DFT results

With DFT-HSE06, we obtain for monoclinic Ba$_3$Sr$_2$Si$_2$N$_6$ (C2/c) a calculated least direct gap of 2.37 eV and a calculated band gap with spin-orbit coupling of 2.28 eV.

With DFT-r2SCAN, we obtain for rhombohedral Cu$_4$Zn$_3$Ga$_2$ (R-3m) a unscreened plasma energy of free electrons of 7.95 eV, a least unscreened plasma energy over polarisations of 7.58 eV, a lowest plasmon of 14.18 eV, a plasmonic quality −ε1/ε2 at 633 nm of 0.63, a sunlight absorbed by an opaque piece of 25 % and a daylight through a 10 nm film of 28 %.

Calculations on monoclinic Mn$_4$Nb$_2$O$_9$ (Cc) with r2SCAN+U yield an electron mass (at 11° from a) of 7.0 m_e, an electron mass (along b) of 8.0 m_e and an electron mass (at 11° from the normal to the ab plane) of 16 m_e.

With DFT-r2SCAN, we obtain for orthorhombic MnFe$_2$Sn$_3$ (Cmmm) an interband ε2 (0.5 eV) of 56, an interband ε2 (0.75 eV) of 38, an interband ε2 (1 eV) of 31, an interband ε2 (1.25 eV) of 26, an interband ε2 (1.5 eV) of 21 and an interband ε2 (2 eV) of 18.